Calculated properties

Ni2Pt2Co (space group #160), neutral cobalt vacancy (V_Co), 35-atom cell by r2SCAN+rVV10 => average DOS within approximately ±0.4 eV of the Fermi level 0.887 states/eV per atom, spin polarization P close to the Fermi level -58.41 %, net spin magnetic moment per cell 27.52 Bohr magnetons, largest local spin magnetic moment μ_spin 2.183 Bohr magnetons
Sc3Zn2Ga (space group P-3m1) by HSE06 => average DOS within approximately ±0.4 eV of the Fermi level 0.494 states/eV per atom
Mg2Ni3B (space group R-3m), neutral Mg vacancy, 24-atom cell by HSE06 => average DOS within approximately ±0.4 eV of the Fermi level 0.324 states/eV per atom
CuCo3S8 (space group #148), selenium substituting for sulfur (Se_S) (next to 3 Co and 1 S), 1 in 16 by r²SCAN => average DOS within approximately ±0.4 eV of the Fermi level 0.550 states/eV per atom
Sn2SiGe3 (space group Pmm2) by LDA => average DOS within approximately ±0.4 eV of the Fermi level 0.109 states/eV per atom
Y2RhSi2 (space group C2/m), neutral Si vacancy (next to 3 Rh, 1 Si and 5 Y), 30-atom cell by HSE06 => average DOS within approximately ±0.4 eV of the Fermi level 0.437 states/eV per atom
Ni5Pt3Fe4 (space group #6) by PBEsol => average DOS within approximately ±0.4 eV of the Fermi level 1.011 states/eV per atom, spin polarization P close to the Fermi level -44.68 %, largest local spin magnetic moment μ_spin 2.890 Bohr magnetons
InCu10La (space group #47), neutral copper vacancy (V_Cu) (site 2 of 5), 24-atom cell by HSE06 => average DOS within approximately ±0.4 eV of the Fermi level 0.321 states/eV per atom
Ge5Si3C6 (space group #1), neutral native germanium interstitial (Ge_i), 28-atom cell by PBEsol+D3(BJ) => average DOS within approximately ±0.4 eV of the Fermi level 0.104 states/eV per atom
Hf6BGe2 (space group #157), scandium substituting for hafnium (Sc_Hf) (14-fold site), 1 in 18 by PBEsol => average DOS within approximately ±0.4 eV of the Fermi level 0.770 states/eV per atom
MoTiBa2O6 (space group #139), chlorine substituting for oxygen (Cl_O), 1 in 18 by PBEsol => average DOS within approximately ±0.4 eV of the Fermi level 0.371 states/eV per atom
C15 Cr2Ti by PBEsol => average DOS within approximately ±0.4 eV of the Fermi level 0.658 states/eV per atom